Calculated properties

a single adatom of Mn at a step of type A (square microfacet) on Pd(111) was studied in PBEsol (remark: the same calculation in r2SCAN+rVV10 missed its lab check on barriers), where its energy barrier for adatom hops across the upper terrace equals 0.101 eV, its hop barrier for an adatom attached at the step's foot, moving along the step equals 0.464 eV, its activation energy for hopping down over the step edge, starting at the upper edge equals 0.584 eV, its Ehrlich–Schwoebel barrier for hopping (step-descent saddle energy minus terrace saddle energy) equals 0.577 eV, its step-edge exchange barrier for downward transport, referenced to the adatom at the upper edge equals 0.301 eV and its Ehrlich-Schwoebel (ES) barrier, exchange mechanism, as descent saddle minus terrace saddle equals 0.294 eV.

An O atom (bonded to 3 In; 3.22 Å from the defect) at interstitial H (charge -1; as a hydroxyl; nearest metals In at 2.4 Å, Zn at 2.4 Å, In at 2.5 Å, Ga at 2.6 Å and In at 3.1 Å) in In-Ga-Zn oxide (amorphous, 3:2:1 metal atomic ratio) was studied in r2SCAN (remark: not checked against measurements; a learned potential made the glass; metals trap two of the electrons, and in HSE06 such forms are almost never as stable as charge +1; without the cell's charged background, about 0.2 eV higher per unit of positive charge; with the core hole its sign may differ), where its initial-state O 1s binding energy relative to the average for oxygen in the defect-free film equals -0.26 eV and its initial-state O 1s core-level shift (CLS) from the same atom's binding energy in the pristine structure equals 0.10 eV.